DFT results

* 4H-SiC [P63mc], B on C's site next to interstitial H, 4H polytype, charge -1, spin 1/2, on the quasi-cubic site of C, about Cs symmetry, nucleus: C with 4 Si at 1.87 to 1.89 Å, 3.4 Å from the atom with the most spin, mean of 2 alike: PBEsol on HSE06 geometries (remark: this charge is never the stable one) isotropic ¹³C hyperfine coupling a 34.9 MHz, axial ¹³C hyperfine coupling b (A∥ = a + 2b) 0.33 MHz, net spin on the atom (in its Voronoi cell) 0.008 electrons
* C [Fd-3m], Cu on C's site, charge -2, spin 1/2, about Cs symmetry, nucleus: C with 4 C at 1.49 to 1.56 Å, 2.6 Å from the atom with the most spin, mean of 3 alike: DD-PBE0 on HSE06 geometries isotropic ¹³C hyperfine coupling a -13.3 MHz, axial ¹³C hyperfine coupling b (A∥ = a + 2b) 0.67 MHz, net spin on the atom (in its Voronoi cell) -0.001 electrons